{"formula": "Ga2PdRh3", "sg": "P2/m", "xc": "r2SCAN", "minimum optical phonon frequency ω_min at the Γ point (imaginary modes negative) [cm⁻¹]": 63.17}
{"formula": "Ag2BaSnZn", "sg": "Imm2", "xc": "PET-OMat-S (machine-learned potential)", "minimum optical phonon frequency ω_min at the Γ point (imaginary modes negative) [cm⁻¹]": 53.20}
{"formula": "InZr3", "sg": "I4/mmm", "xc": "PET-MAD-S 1.6 (machine-learned potential)", "minimum optical phonon frequency ω_min at the Γ point (imaginary modes negative) [cm⁻¹]": 119.4}
{"formula": "MgZn2In2O6", "sg": "R3m", "case": "-2% biaxial strain in the (11-20) plane", "xc": "r2SCAN", "minimum optical phonon frequency ω_min at the Γ point (imaginary modes negative) [cm⁻¹]": 55.35, "average ε∞": 4.069, "directionally averaged long-wavelength refractive index": 2.017}
{"formula": "Ti2GaAl3", "sg": "Cmmm", "xc": "PBEsol", "minimum optical phonon frequency ω_min at the Γ point (imaginary modes negative) [cm⁻¹]": 162.4, "dimensionless electron–phonon coupling λel-ph": 0.211, "mean free path le of conduction electrons at 300 K [nm]": 10.15}
{"formula": "Al2AsCuTe2", "sg": "I-4m2", "xc": "r2SCAN", "minimum optical phonon frequency ω_min at the Γ point (imaginary modes negative) [cm⁻¹]": 58.77}
{"formula": "KAlS2", "sg": "P-4m2", "xc": "PBEsol", "minimum optical phonon frequency ω_min at the Γ point (imaginary modes negative) [cm⁻¹]": 77.77, "average ε∞": 3.885, "directionally averaged long-wavelength refractive index": 1.971, "birefringence Δn (ne − no)": -0.113}
{"formula": "Sr4ZnIn", "sg": "P4/mmm", "xc": "PBEsol", "minimum optical phonon frequency ω_min at the Γ point (imaginary modes negative) [cm⁻¹]": 35.27}
{"formula": "As2CuGe", "sg": "I-42d", "xc": "PET-OMAD-S (machine-learned potential)", "minimum optical phonon frequency ω_min at the Γ point (imaginary modes negative) [cm⁻¹]": 61.83}
{"formula": "O2SSb2", "sg": "C2/c", "xc": "r2SCAN", "minimum optical phonon frequency ω_min at the Γ point (imaginary modes negative) [cm⁻¹]": -86.65, "average ε∞": 6.993, "directionally averaged long-wavelength refractive index": 2.644}
{"formula": "half-Heusler PtSnZr", "xc": "r2SCAN", "minimum optical phonon frequency ω_min at the Γ point (imaginary modes negative) [cm⁻¹]": 165.7}
{"formula": "BBrCd2ClKO3", "sg": "R3", "xc": "r2SCAN", "minimum optical phonon frequency ω_min at the Γ point (imaginary modes negative) [cm⁻¹]": 25.77}